Task: estimate the DFT (LDA) result for the polar Pca2₁ phase of Hf0.5Zr0.5O2 with 12.5 cat.% In and compensating vacancies on 3.12% of O sites (stress-free, one quasi-random Hf14Zr14In4O62 cell, single domain, axis 1 the long one and 3 along the polarization as counted from fluorite) (remark: not checked against measurements; the polar phase is strongly distorted; functionals disagree widely).
Answer: stress-form piezoelectric constant (e33) -0.23 C/m2

Task: estimate the r2SCAN with semicore states result for an O atom (bonded to 1 In, 1 Ga and 1 Zn at 1.87 to 2.09 Å) in amorphous InGaZnO4 cooled from the melt at 3 K/ps (defect-free, quenched sample 7) (remark: such values missed their lab check; a learned potential made the glass).
Answer: ¹⁷O quadrupolar coupling constant C_Q 4.38 MHz

Task: estimate the r2SCAN+rVV10 result for the band of the antisymmetric C-H stretch of CH3 bonded to N (2 modes per cell) at the reacting site after the step N-H* + SiMe3(NMe2) → N-SiMe2(NMe2)* + CH4 on β-Si3N4(0001) covered with NH2 (6.0 nm⁻²) and NH (6.0 nm⁻²) (1.5 nm² cell) (remark: the product may have lower forms).
Answer: average length of the stretching bonds 1.092 Å and Cartesian interatomic force constant along the bond 29.9 eV/Å²

Q: What does DFT (r2SCAN) give for a Zn atom (bonded to 4 O; 2.46 Å from the defect) at interstitial H (charge +1; as a hydroxyl; nearest metals Zn at 2.4 Å, Zn at 2.5 Å, Ga at 2.6 Å, In at 2.7 Å and In at 2.8 Å) in amorphous InGaZnO_x (In/Ga/Zn molar ratio 4/2/3) (remark: not checked against measurements; a learned potential made the glass; without the cell's charged background, about 0.2 eV higher per unit of positive charge; with the core hole its sign may differ)?
A: The initial-state contribution to the Zn 1s binding energy shift from the average over Zn atoms in the defect-free film is -0.15 eV and the initial-state zinc 1s core-electron binding energy minus that of the same atom without the defect is 0.15 eV.

Task: estimate the r2SCAN with HSE06 band edges result for a B_O center in zirconium oxide (ZrO2) (Pca21, #29) (on the 4a site with 4 Zr + 3 O neighbours at a mean 2.35 Å) (remark: such peaks were too low in GaN).
Answer: Eem (radiative h⁺ capture, initial charge +1) 2.87 eV

Task: estimate the PBE0-D3(BJ) result for gaseous [In(CF3)3]2.
Answer: dipole moment 0.66 D, E_HOMO -8.92 eV, calculated HOMO/LUMO gap, ΔEH-L 6.58 eV, zero-point correction 209.4 kJ/mol, standard entropy S° at 298 K 846 J/(mol K) and harmonic wavenumber of the strongest infrared band 1163 cm-1

Q: What does scalar-relativistic r2SCAN give for a free pair of neutral neon and cadmium atoms (lowest electronic state found, head-on collision, by centre-of-mass energy) (remark: not checked against measurements)?
A: The distance of closest approach r0 at E = 1 eV is 2.101 Å, the distance of closest approach r0 at E = 3 eV is 1.793 Å, the distance of closest approach r0 at E = 10 eV is 1.491 Å, the distance of closest approach r0 at E = 30 eV is 1.239 Å, the distance of closest approach r0 at E = 100 eV is 0.963 Å and the distance of closest approach r0 at E = 300 eV is 0.714 Å.

Q: What does DFT (LDA) give for wz-GaN with a cation-site Sc concentration of 33.3% ((0001) film at 0% biaxial strain, one quasi-random Ga32Sc16N48 cell, single domain) (remark: not checked against measurements)?
A: The C11 is 289 GPa, the C12 is 148 GPa, the C13 is 131 GPa, the C33 is 232 GPa and the C44 is 76 GPa.